{"formula": "tetragonal SiS2", "sg": "I-42d", "case": "(110) surface, 12.0 Å film", "xc": "PBE", "VBM depth below vacuum [eV]": 6.77}
{"formula": "Cd2 S3 Se1 Zn2", "sg": "P3m1", "xc": "PBEsol", "unit cell dimension a [Å]": 3.993, "c-axis length [Å]": 13.19}
{"formula": "AgCoAl", "sg": "I4mm", "xc": "PET-OMat-S (machine-learned potential)", "V/N [A^3/atom]": 14.0}
{"formula": "N5 Sc3 Y2", "sg": "C2/m", "case": "Zr(Sc) (site 1 of 2), 1 in 9", "xc": "PET-MAD-S 1.6 (machine-learned potential)", "energy of substitution [eV]": -0.19}
{"formula": "Ba2 Cl1 P1", "sg": "R-3m", "case": "O(Cl), 25% O", "xc": "PBEsol", "remark": "doubtful", "maximum atom-resolved spin moment [Bohr magnetons]": 0.181}
{"formula": "As1 Ge2 P3 Zn2", "sg": "C2", "xc": "SCAN", "remark": "doubtful: it includes the strain energy of another functional's geometry", "ΔEf [eV/atom]": -0.24}
{"formula": "GeS", "sg": "R3m", "case": "(11-20) surface, 11.3 Å film", "xc": "PBEsol", "remark": "doubtful: the cells may differ in a second way, such as a distortion that only some of them made, so their differences needn't come from the stated change", "surface formation energy [J/m2]": 0.32}
{"formula": "Al1 As1 In1 P1 (11-20)", "sg": "R3m", "case": "12.4 Å film", "xc": "HSE06", "theoretical energy gap [eV]": 1.70}
{"formula": "AlPb2TaO6", "sg": "Pmm2", "case": "neutral O vacancy (site 4 of 5), 40-atom cell", "xc": "PBEsol", "average outward displacement of the defect's nearest neighbors [Å]": 0.062, "maximum host-atom displacement [Å]": 0.235}
{"formula": "InGaAlN3", "sg": "Cm", "xc": "PBE", "remark": "doubtful", "reciprocal of the direction-averaged inverse hole effective mass [m_e]": 0.404}
{"formula": "Ir1 Ni1 Si2 (110)", "sg": "Pmc2_1", "case": "8.7 Å film", "xc": "SevenNet-0 (machine-learned potential)", "surface formation energy [J/m2]": 0.98}
{"formula": "Ge1 Sn1 (11-20)", "sg": "R-3m", "case": "8.5 Å film, hydrogen-capped", "xc": "BLYP", "theoretical energy gap [eV]": 0.52}